Calculated properties

## intergranular diffusion of Br along the Σ5 (310)[001] symmetrical tilt boundary in fcc Rh
RPBE results
remark: the same calculation in r2SCAN missed its lab check
substitutional bromine energy relative to the most stable bromine state there: 0.00 eV
relative energy of the substitutional Br–vacancy pair on Rh sites, referenced to the most stable Br state there: 0.29 eV
relative stability of the Br interstitial/interstitialcy (energy above the lowest-energy Br state there): 0.65 eV